magnesium-doped ZnO, rocksalt phase, doping level 50% of cation sites, stress-free, one quasi-random Zn24Mg24O48 cell by r2SCAN+rVV10 -> effective coordination number of Zn 6.0, mean bond length of Zn 2.124 Å, effective coordination number of Mg 6.0, mean bond length of Mg 2.102 Å, effective coordination number of O 6.0, mean bond length of O 2.112 Å
Be-doped wurtzite ZnO with Be on 25% of cation sites, (0001) film at +1% biaxial strain, one quasi-random Zn36Be12O48 cell by r2SCAN+rVV10 -> effective coordination number of Zn 4.0, mean bond length of Zn 1.965 Å, effective coordination number of Be 3.9, mean bond length of Be 1.693 Å, effective coordination number of O 3.4, mean bond length of O 1.851 Å
Be-doped wurtzite Zn0.67Mg0.33O with Be on 16.7% of cation sites, stress-free, one quasi-random Zn24Mg16Be8O48 cell by r2SCAN+rVV10 -> effective coordination number of Zn 4.0, mean bond length of Zn 1.966 Å, effective coordination number of Mg 4.0, mean bond length of Mg 1.951 Å, effective coordination number of Be 3.9, mean bond length of Be 1.700 Å
Ca-doped wurtzite ZnO with Ca on 41.7% of cation sites, stress-free, one quasi-random Zn28Ca20O48 cell by r2SCAN+rVV10 -> effective coordination number of Zn 3.9, mean bond length of Zn 1.992 Å, effective coordination number of Ca 4.2, mean bond length of Ca 2.234 Å, effective coordination number of O 3.7, mean bond length of O 2.060 Å